Calculated properties

Crystal & Symmetry & System & Theory & Remark & Energy of formation [eV] \\
\hline
ordered WSe0.25Te1.75 & P3m1 & V_Te⁰ (site 6 of 7), 36-atom host supercell, chemical potentials taken from the elemental phases & rVV10 & - & 2.46 \\
Mo1 N2 Ta1 & P3m1 & V_Mo⁰ (site 1 of 2), 32-atom host supercell, chemical potentials taken from the elemental phases & PET-OMat-S (machine-learned potential) & - & 1.71 \\
Cd4 S1 Se2 Te1 & P3m1 & V_Cd⁰ (next to 3 Se and 1 Te), 32-atom host supercell, chemical potentials taken from the elemental phases & r2SCAN+D3(BJ) & doubtful: it includes the strain energy of another functional's geometry & 3.43 \\
Cd2 Mg1 O6 Zn3 & P3m1 & Zn_i⁰, 36-atom host supercell, chemical potentials taken from the elemental phases & PET-OMat-S (machine-learned potential) & - & 1.70 \\
delta-titanium nitride & - & V_Ti⁰, supercell size: 32 atoms, chemical potential limit: Ti-rich & SevenNet-0 (machine-learned potential) & - & 3.75 \\
Os & P63/mmc & neutral H interstitial, 36-atom cell, from the pure elements & r2SCAN meta-GGA & - & 0.90 \\
Al3 Cd2 Cr1 S8 & R-3m & N_i⁰, 28-atom host supercell, chemical potentials taken from the elemental phases & SevenNet-l3i5 (machine-learned potential) & - & 2.43 \\
Mg3Sb2 (magnesium antimonide) & P-3m1 & Cu_i⁰, supercell size: 30 atoms, chemical potential limit: Sb-rich & TPSS & doubtful: it includes the strain energy of another functional's geometry & 1.04 \\
Ge1 O8 Si2 Sn1 & Pm & V_Si⁰ (site 2 of 2), 48-atom host supercell, chemical potentials taken from the elemental phases & r2SCAN meta-GGA & - & 14.30 \\
Cu2O & Pn-3m & neutral H interstitial, 24-atom cell, O-rich & DFT (PBEsol) & - & 0.83 \\
Mo1 S1 Se1 & P-6m2 & V_S⁰, 24-atom host supercell, chemical potentials taken from the elemental phases & r2SCAN+D3(BJ) & - & 3.62 \\
GeSb2Se4 & R3m & neutral Ge vacancy, 28-atom cell, from the pure elements & DFT (PBEsol) & doubtful: it includes the strain energy of another functional's geometry & 1.63 \\
CdZnS2 & R3m & neutral Zn vacancy, 28-atom cell, from the pure elements & DFT-LDA & - & 4.02 \\
ordered SnS0.5Se1.5 & P3m1 & V_S⁰, 24-atom host supercell, chemical potentials taken from the elemental phases & PET-OMat-S+D3(BJ) (machine-learned potential) & - & 1.62 \\
Au1 Pd1 & R-3m & V_Au⁰, +0.8% biaxial strain in the (0001) plane (cubic {111}), 32-atom supercell, Au-rich conditions & DFT (PBEsol) & doubtful & 1.44 \\
Ge1 Si2 & P3m1 & V_Si⁰ (site 3 of 8), supercell size: 48 atoms, chemical potential limit: Ge-rich & DFT (PBEsol) & doubtful: it includes the strain energy of another functional's geometry & 2.86 \\